Calculated properties

formula & symmetry & system & method & remark & result \\
\hline
Ir-atom interstitial in amorphous SiCN:H film material with hydrogen concentration of 21 at.% & - & charge +3, Fermi level at mid-gap, mean over cells' lowest sites & PBEsol on r2SCAN geometries & not checked against measurements; the glass is a bond-switching model; the guest binds to a flaw of the glass in some cells & solution energy relative to bulk Ir 3.00 eV; E_sol vs. isolated Ir atom -5.38 eV \\
amorphous In-Ga-Zn oxide (In:Ga:Zn = 2:3:1) & - & O atom (bonded to 2 In, 1 Ga and 1 Zn; 3.56 Å from the defect) at interstitial H (charge +1; as a hydroxyl; nearest metals Ga at 2.4 Å, Ga at 2.5 Å, Ga at 2.6 Å, In at 2.8 Å and Zn at 2.8 Å) & r2SCAN & not checked against measurements; a learned potential made the glass; without the cell's charged background, about 0.2 eV higher per unit of positive charge; with the core hole its sign may differ & initial-state O 1s binding energy relative to the average for oxygen in the defect-free film -0.20 eV; initial-state oxygen 1s core-electron binding energy minus that of the same atom without the defect -0.03 eV \\
bare Nb(110) surface & - & ordered monolayer of the thiol C8H18S (R-SH → RS* + ½ H2, R = octyl), 5.21 molecules per nm², 2 per cell & rev-vdW-DF2 & not checked against measurements & SAM formation energy per molecule vs the unfunctionalized surface and gas-phase precursor (negative if exothermic) -3.14 eV; area-normalised energy of reaction between the uncoated substrate and the vapour (negative when exothermic) -16.3 eV/nm²; work function Φ of the uncoated substrate 4.70 eV \\
amorphous oxide with a metal composition of In:Ga:Zn = 3:1:1 & - & O atom (of a hydroxyl; neighbours Ga at 1.90 Å (which has 4 O), In at 2.25 Å (6 O); H at 0.979 Å; 0.98 Å from the defect) at interstitial H (charge -1; as a hydroxyl; nearest metals Ga at 2.5 Å, In at 2.6 Å, In at 2.6 Å, Ga at 2.6 Å and In at 3.1 Å) & HSE06 ΔSCF on r2SCAN geometries & a learned potential made the glass; metals trap two of the electrons, and in HSE06 such forms are almost never as stable as charge +1; without the cell's charged background, about 0.2 eV higher per unit of positive charge & O 1s chemical shift in binding energy, referenced to the average of all O sites in the defect-free film 2.26 eV \\
an extra Sn atom in amorphous TiO2 & - & charge +2, mean over cells' lowest sites & r2SCAN & this method missed its lab check; a learned potential made the glass & distance from Sn to its nearest neighbor 2.15 Å \\
uncoated hexagonal La2O3 (0001) & - & ordered monolayer of the thiol C12H26S (R-SH → RS* + H*, R = dodecyl, H* on a surface anion) & r2SCAN+rVV10 on rev-vdW-DF2 geometries & this kind of calculation missed its lab check; at one density or more, includes a rearrangement of the surface & energetically most favorable coverage on a per-molecule basis (out of 2.99, 3.74 and 4.99) 3.74 molecules/nm² \\
amorphous oxide with a metal composition of In:Ga:Zn = 1:1:4 & - & O atom (bonded to 1 In, 1 Ga and 2 Zn; 2.81 Å from the defect) at an O vacancy (charge 0; the missing O was bonded to 1 Ga and 2 Zn; nearest metals Ga at 1.5 Å, Zn at 1.7 Å, Zn at 2.2 Å, Zn at 3.1 Å and Zn at 3.2 Å) & r2SCAN & not checked against measurements; a learned potential made the glass; with the core hole its sign may differ & initial-state O 1s binding energy relative to the average for oxygen in the defect-free film 0.26 eV; initial-state oxygen 1s core-electron binding energy minus that of the same atom without the defect -0.14 eV \\
ordered Hf0.5Zr0.5O2 & Pc & N interstitial (N_i), net spin 1 μB at charge 0 and 0 μB at charge -1 & DD-r2SCAN + one-dimensional multiphonon theory with HSE06 coupling & one vibration describes it poorly; the host also self-traps holes; other routes probably dominate; depends on where the coupling is taken; such values missed their lab check badly, and real capture can be far faster & direct multiphonon hole capture cross-section at room temperature, charge state -1 1.8e-17 cm² \\
the gas-phase protolysis HfI4 + HN(CH3)2 → Hf(N(CH3)2)I3 + HI & - & - & PBE0-D3(BJ)//ωB97X-D3(BJ) & the same calculation in ωB97M-V missed its lab check on activation energies; the saddle lies below the separated products & enthalpic barrier at 298 K from infinitely separated reactants along the singlet reaction path 43.0 kJ/mol \\
rock-salt MgO & - & Ti–N complex (Ti_Mg–N_O), charge -1, spin 1, about C2 symmetry, nucleus: O with 6 Mg at 2.06 to 2.14 Å, 4.71 Å from the atom with the most spin, mean of 2 alike & HSE06 & - & smallest-magnitude principal value of the ¹⁷O hyperfine tensor -0.76 MHz; intermediate-magnitude principal value of the ¹⁷O hyperfine tensor -0.79 MHz; ¹⁷O A-tensor eigenvalue of largest magnitude -1.24 MHz; core contribution to the ¹⁷O Fermi contact term 0.03 MHz \\
CH3F adsorbed on the Hf/N-terminated HfN(100) surface & - & - & rev-vdW-DF2 & - & ΔZPE of adsorption 0.03 eV; net charge of the adsorbed species by Bader analysis -0.07 e; change in work function due to adsorption of one adsorbate per 1.03 nm² -0.45 eV; highest-frequency harmonic mode of the adsorbate 3064 cm⁻¹ \\
B at a subsurface interstitial site of the Ni/Si-terminated NiSi(010) surface & - & axes b < a < c, 1.7 B atoms/nm², most stable site 2.15 to 4.3 Å deep & rev-vdW-DF2 & - & lowest of the three vibrational frequencies of B (host atoms fixed) 357 cm⁻¹; B vibrational frequency (second highest of three modes, frozen lattice) 486 cm⁻¹; highest of the three B normal-mode frequencies in a rigid host 497 cm⁻¹ \\
amorphous In-Ga oxide (In:Ga = 3:1) & - & In atom (bonded to 6 O; to 7 O without the defect; 2.42 Å from the defect) at an O vacancy (charge 0; the missing O was bonded to 4 In; nearest metals In at 1.8 Å, In at 2.0 Å, In at 2.4 Å, In at 2.6 Å and In at 3.3 Å) & HSE06 on r2SCAN geometries & such values missed their lab check, which had only other elements; a learned potential made the glass; it may ionize in a larger cell & QCC C_Q for In-115 -193 MHz \\
the reaction SiH2I2* → SiH2I* + I* on Si-terminated tetragonal WSi2(112) precovered with 9.6 CO per nm² & - & 1.24 nm² cell & harmonic transition-state theory on rev-vdW-DF2 & this method missed its lab check on clean surfaces' barriers; the layer has a lower arrangement that the search missed; the barrier may be too high, as the path starts above the reactants' lowest state; the surface itself rearranges; counts from the reactant's rearranged layer; the top may be too high, as its layer is in a higher form than the reactant's; the search may have missed a lower arrangement of the layer; may include a further rebuilding of the surface; the layer is metastable; only an estimate, as no saddle converged & base-10 logarithm of the reaction probability per incident gas molecule at 300 °C, if not blocked by the layer -14.6 \\
clean Cu2O(111) & - & surface O atom (bonded to N of the adsorbate; 2.6 Å above the adsorbate-free surface's top heavy atom) beside reacted NF3 (split into NO (with O from the slab, with no bond to the surface) and 3 × F (on Cu)), coverage 0.81 per nm² & r2SCAN ΔSCF on r2SCAN+rVV10 geometries & its lab check passed, but had no case like this; another termination may be more stable; the surface is metastable, as it has a lower form; includes a rearrangement of the slab; other products may be lower; functionals disagree widely & O 1s BE shift from the substrate line (initial-state part only) 4.90 eV \\
monoclinic HfO2 & P21/c & Nb–Al complex (Nb_Hf–Al_Hf), charge +1, spin 1/2, about C1 symmetry, nucleus: Al with 6 O at 1.84 to 2.09 Å, part of the defect, 2.07 Å from the atom with the most spin & DD-PBE0 on HSE06 geometries & a lower, rearranged state exists & net unpaired spin inside the atomic Voronoi polyhedron -0.008 electrons \\
the gas-phase dissociative ionization e⁻ + GaMe2(nBu) → GaMe(nBu)⁺ + CH3 + 2 e⁻ & - & - & CCSD(T)//ωB97X-D3(BJ) & not checked against measurements & thermochemical threshold at 0 K 8.87 eV \\
AlAs & F-43m & in biaxial tension in (100), equal strains in the plane, free along its normal & RPBE & not checked against measurements & ideal biaxial tensile strength σ_id (first peak in true stress) 11.8 GPa; nominal equibiaxial strain at the stress maximum 20 % \\
vitreous Hf2Si2O5N2 & - & reaction Hf-O + HBr → Hf-Br + H-O of one molecule with one Hf-O bond, at one 2.24 Å bond picked for a low product, with the attacked Hf bonded to 6 O, and the leaving O to 1 Si and 2 Hf at angles of 98° and 142° to the bond & r2SCAN+rVV10 & a learned potential made the glass; other bonds change too; the molecule splits at another bond first & ZPE-corrected minus uncorrected reaction energy (both measured from the free gas and the empty glass) 0.12 eV \\
Co(CH2CHCH2)(CO)3/H2O2 thermal ALD process for Co on Co(0001) & - & doses: 10 Pa for 2 s then 100 Pa for 10 s, with 5 s purges & a mean-field microkinetic model on optB88-vdW//rev-vdW-DF2 (worse than guessing on published processes) & this model missed its lab check; the model has no sink for the precursor's carbon, so any that stays limits growth; saturation is unsure, as dense layers rebuild the surface; self-limited growth & net number of Co atoms deposited per unit area per cycle at 300 °C 5.9 atoms/nm²; net number of Co atoms deposited per unit area per cycle at 400 °C 6.9 atoms/nm² \\
clean Ir(111) surface & - & gain peak (mostly the symmetric C-H stretch of CH2 bonded to C and Ir) in the infrared difference spectrum (after less before, reacting groups only, field normal to the surface, 20 cm-1 line width) of the step Pt(MeCp)Me3 → C9H15Pt* + H* (Pt(MeCp)Me3 dissociates at a C-H bond of the ring's methyl), 1.0 nm² cell & r2SCAN+rVV10 & not checked against measurements; the product may have lower forms & IR intensity gain per cell, expressed as a single line of equal peak height 1.3 km/mol \\
gallium on the hafnium site near the interface of a-HfO2 on a-InGaZnO4 & - & 2.0 Å into the amorphous HfO2 from interface 2, at a site bonded to 6 O & HSE06 & one site in one model & total spin magnetization in charge state 0 1 Bohr magnetons; nearest-neighbour distance of the Ga atom (Ga–O), q = 0 1.805 Å; IAO partial charge on Ga (charge state 0) 1.04 e; largest Hirshfeld atomic magnetic moment, on O, in charge state 0 0.47 Bohr magnetons \\
oxygen interstitial close to the amorphous HfO2/amorphous Al2O3 interface & - & 0.9 Å into the amorphous Al2O3 from interface 2, bonded to 2 O at charge +2, bonded to 2 Al + 2 Hf at charge -2 & TASK & one site in one model; a metastable level in HSE06; the glass itself may hold the carrier; its depth differs with its charge; the same calculation in HSE06 missed its lab check & (+2/+1) charge transition level above the VBM of amorphous HfO2 0.38 eV \\
cassiterite (SnO2) & - & Mn substitutional on Sn (Mn_Sn), charge -1, spin 2, about C2h symmetry, nucleus: O with 2 Sn at 2.04 Å and 1 Mn at 2.05 Å, 2.05 Å from the atom with the most spin, mean of 2 alike & PBEsol on HSE06 geometries & - & a_iso(¹⁷O) -12.8 MHz; ¹⁷O dipolar hyperfine coupling T (A∥ = a_iso + 2T) 0.36 MHz; electric quadrupole interaction constant eQV_zz/h of O-17 6.49 MHz; net unpaired spin inside the atomic Voronoi polyhedron 0.031 electrons \\